Computed values

| crystal | space group | case | theory | remark | magnetic moment [μB per atom] |
|---|---|---|---|---|---|
| IrAsO2F6 | Cmmm | - | MS1 | - | 0.20 |
| Ce2CN2O2 | P-3m1 | - | PBEsol+SOC | - | 0.27 |
| MnCuSrGe2 | I-4m2 | under uniaxial strain of +3% in the [001] direction | r²SCAN | - | 0.80 |
| IrLaSbO6 | P312 | (0001) plane strained biaxially by -3% | PBEsol+SOC | - | 0.04 |
| Cu2UP2 | P-3m1 | - | r²SCAN | - | 0.40 |
| VMnFe4 | F-43m | - | r²SCAN | doubtful | 1.91 |
| Au8V3Ta | Immm | - | PBEsol | doubtful | 0.03 |
| MnAl | Pm-3m | -0.75% uniaxial strain along [111] | TM | - | 0.95 |